Pd 6-mer on clean Si(100) reconstructed p(2×2) with buckled dimers (lowest in energy among the flat-lying isomers) was studied in r²SCAN+rVV10 (remark: an atom lies within the surface; the flat form isn't level), where its minimum Pd–Pd distance within the cluster equals 2.72 Å, its shortest distance to a surface Si atom equals 2.34 Å, its total Bader charge of the cluster equals -2.61 e, its Hirshfeld net spin population N↑ − N↓ of the cluster equals 0.0 μB and its adhesion energy of the cluster to the support, without cluster relaxation energy (positive = attractive) equals 18.13 eV.